| crystal | system | functional | remark | total spin population on the As atoms [electrons] | total spin population on the Ga atoms [electrons] | total spin population on the Zn atoms [electrons] |
|---|---|---|---|---|---|---|
| GaAs | vacancy-Zn pair (V_{As}–Zn_{Ga}), charge +1, spin 1/2, about Cs symmetry | DD-PBE0 on HSE06 geometries | this charge is never the stable one | 0.27 | 0.68 | 0.05 |